Calculated properties

(001) beta-Ga2O3 surface, 11.3 Å thick film by HSE06@PBE => calculated direct band gap 2.868 eV; vs measured: bulk Ga2O3 (β, C2/m): smallest direct gap = 4.9 eV (ARPES)
(11-20) PtCuAl3 surface [P3m1], 6.3 Å thick film by DFT-PBEsol => average DOS within approximately ±0.2 eV of the Fermi level 0.331 states/eV per atom
In3AlN4 [P3m1] by DFT (LDA) => calculated max. energy gap near E_F 0.227 eV, calculated HOMO-LUMO gap 0.227 eV
SnGe [P2_1/m], neutral Sn_i defect, 24-atom host supercell, Sn-rich regime by PET-OMat-S (machine-learned potential) => formation energy 1.95 eV
Mg3Zn2O5 [C2/m], (100) surface, 12.9 Å film by DFT-r2SCAN => electron affinity χ 5.01 eV
InAl5N6 [P3m1], C substituting for N (site 4 of 6), 16.7% C by DFT-PBE (remark: doubtful) => net spin magnetization integrated over the cell 0.284 Bohr magnetons, largest on-site spin moment 0.150 Bohr magnetons
ZrTi2N3 [I4/mmm], Sn_Ti defect, 1 out of 10 by PET-MAD-S 1.6 (machine-learned potential) => substitutional energy 5.75 eV
Sb4S3Se3 [P2/m], sheet, 2 layers by PBE+D3(BJ) => mean nearest-neighbour distance 2.724 Å, thickness t measured between outermost atomic centres 16.53 Å, avg. interlayer spacing 9.549 Å
Cd2SSe [P3m1], Bi substituting for Se, 1 in 9 by DFT-PBE => largest on-site spin moment 0.549 Bohr magnetons
(110) rock-salt PbSe surface [Fm-3m], 8.8 Å thick film by WC => electron affinity χ 3.48 eV; vs measured: PbSe (Fm-3m): electron affinity = 4.2 eV
TaNb5P6 [Imm2] by DFT-PBEsol (remark: doubtful: it includes the strain energy of another functional's geometry) => E_form -1.07 eV atom⁻¹
B20 RuSi, Al_Ru defect, x_Al = 25% by DFT-PBEsol => length of lattice vector a 4.704 Å, mean dopant–neighbour distance over the 13 closest atoms 2.687 Å, ΔV_atom/V_atom 0.839 %
(110) CoNiSi2 surface [Pmm2], 4.3 Å thick film by r2SCAN+rVV10 (remark: doubtful: it includes the strain energy of another functional's geometry) => specific surface energy 1.65 J m-2
Mn2BiSbSe4I2 [Cm] by MACE-MPA-0 (machine-learned potential) => modulus of rigidity (Hill average) 15.97 GPa, Hill-averaged Young's modulus 40.49 GPa, highest Γ-point phonon frequency of the simulation cell 201.5 cm^-1, energy relative to the composition-weighted average of MnSbSe2I and MnBiSe2I in their C2/m forms 0.964 meV per atom, Poisson's ratio (Hill) 0.267, longitudinal wave velocity of the polycrystalline aggregate 2.916 km/s
rock-salt MgO, neutral v_O defect, supercell of 54 atoms by DFT (LDA) => calculated max. energy gap near E_F 2.250 eV, calculated HOMO-LUMO gap 2.250 eV; vs measured: undoped MgO (NaCl type, Fm-3m): band gap = 8.0 eV
SnSi3 [C2/m], Al_Sn defect, 1 out of 8 by DFT-PBE => average DOS within approximately ±0.4 eV of the Fermi level 0.149 states/eV per atom